Computed values

| Compound | Case | Functional | Remark | Ea [eV] |
|---|---|---|---|---|
| Ru(0001) + 1.0 F nm⁻² (terrace) | etch step *RuF4 + *F → RuF5(g) (the Ru is an adatom, and takes F from the terrace), simulation cell with a 1.01 nm² cross-section parallel to the surface | rev-vdW-DF2//r²SCAN+rVV10 | not checked against measurements; its electronic state is in doubt; other bonds change too | 0.83 |